Ti$_{2}$PtAl$_{3}$(10-10) (P6$_{3}$/mmc), d$_{slab}$ = 8.9 Å by hybrid DFT (HSE06) => computed band gap 0.00 eV
Ru$_{4}$Co, thin (0001)-oriented layer, ≈11-Å-thick layer, film plane {111} in the underlying cubic frame, outermost Ru exchanged for Fe by hybrid DFT (HSE06) => computed band gap 0.00 eV
Au$_{3}$ZnSn$_{3}$(11-20) (R-3), d$_{slab}$ = 7.9 Å by OFR2 => computed band gap 0.00 eV
WMo$_{2}$S$_{4}$Te$_{2}$ (Cm), free-standing 2D crystal, layer number N = 1 by rev-vdW-DF2 => computed band gap 1.50 eV
La$_{3}$RhAl$_{3}$Sn$_{2}$ (P-62m) by r2SCAN+SOC => computed band gap 0.00 eV
Ti$_{2}$RuNiSb$_{2}$(110) (I-42d), d$_{slab}$ = 6.3 Å by hybrid DFT (HSE06) => computed band gap 0.50 eV
Pd$_{6}$Ge$_{2}$Sb(10-10) (P-62m), d$_{slab}$ = 6.2 Å by HSE03 => computed band gap 0.00 eV
WAlO$_{4}$(110) (C2/m), d$_{slab}$ = 4.8 Å by HSE03 => computed band gap 1.94 eV
Nb$_{2}$WMo(110) (P4/mmm), d$_{slab}$ = 4.5 Å by hybrid DFT (HSE06) => computed band gap 0.00 eV
MoGe$_{2}$O$_{6}$ (C2/c) by hybrid DFT (HSE06) => computed band gap 1.72 eV
ZnAl$_{3}$(010) (C2/m), d$_{slab}$ = 4.2 Å by hybrid DFT (HSE06) => computed band gap 0.00 eV
La$_{2}$PtN$_{2}$ (I4/mmm) by hybrid DFT (HSE06) => computed band gap 0.18 eV
Mg4TiPt5 (P4/mmm), (110) surface, 6.2 Å film by hybrid DFT (HSE06) => computed band gap 0.00 eV
ScAgGa(100) (Immm), d$_{slab}$ = 8.9 Å by BEEF-vdW => computed band gap 0.00 eV
Zr$_{2}$V$_{3}$Ru(10-10) (P6$_{3}$/mmc), d$_{slab}$ = 4.5 Å by DFT (r2SCAN) => computed band gap 0.00 eV
TaV$_{2}$Mn$_{3}$(110) (P4/mmm), d$_{slab}$ = 8.2 Å by DFT (r2SCAN) (remark: doubtful) => computed band gap 0.00 eV
RuCoNi (I4mm) by HSE03 => computed band gap 0.00 eV
HfPtS$_{3}$Se (Pm) by HSE03 => computed band gap 1.35 eV
NiSiSe(010) (Pca2$_{1}$), d$_{slab}$ = 11.4 Å by BEEF-vdW => computed band gap 0.17 eV
Hf$_{2}$AlSi$_{2}$ (Immm) by hybrid DFT (HSE06) => computed band gap 0.00 eV
LaRuGe(100) (P4/nmm), d$_{slab}$ = 8.6 Å by r2SCAN+SOC => computed band gap 0.00 eV
Ir$_{5}$CoAl$_{4}$, thin (110)-oriented layer, around 8 angstroms thick, outermost cobalt swapped out for rhodium by PBEsol+DMFT => computed band gap 0.00 eV
Ir5Rh4Co (P4/mmm), (101) surface, 10.6 Å film by DFT (PBEsol) => computed band gap 0.00 eV
TaW$_{2}$SnS$_{8}$ (Cm), free-standing 2D crystal, layer number N = 1 by HSE06+D3(BJ) => computed band gap 0.00 eV
NiWP$_{2}$ (P6$_{3}$/mmc) by DFT (PBEsol) => computed band gap 0.00 eV
IrFe8 (I4/mmm) by DFT (PBEsol) (remark: doubtful) => computed band gap 0.00 eV
LaSc2Al2 (P4/mbm), (100) surface, 17.0 Å film by hybrid DFT (HSE06) => computed band gap 0.00 eV
InSbS$_{4}$ (P2/m), free-standing 2D crystal, 2-layer-thick film by hybrid DFT (HSE06) => computed band gap 1.20 eV
TaIr(100) (Pmma), d$_{slab}$ = 6.9 Å by r2SCAN+SOC => computed band gap 0.00 eV
Ag$_{3}$Cu$_{4}$(010) (Cm), d$_{slab}$ = 6.9 Å by vdW-DF3-opt2 => computed band gap 0.00 eV
NiAl$_{12}$ (Im-3) by DFT (r2SCAN) => computed band gap 0.00 eV
tetragonal Bi2SnMg (110) (I-42d), 7.1 Å film by DFT (r2SCAN) => computed band gap 0.23 eV